| Formula | System | Method | Remark | ²⁷Al CQ [MHz] | Voronoi atomic spin population ρ [electrons] |
|---|---|---|---|---|---|
| 2H-aluminum nitride | B_Al-H_i complex, charge 0, spin 1/2, about Cs symmetry, nucleus: Al with 4 N at 1.89 to 1.93 Å, 3.13 Å from the atom with the most spin, mean of 2 alike | r2SCAN on HSE06 geometries | this charge is never the stable one | 1.87 | 0.013 |
| corundum (alumina) | Ta_i defect, charge +2, spin 1/2, about Ci symmetry, nucleus: Al with 6 O at 1.77 to 2.22 Å, 2.33 Å from the atom with the most spin, mean of 2 alike | DD-PBE0 on HSE06 geometries | this charge is never the stable one | -10.7 | 0.006 |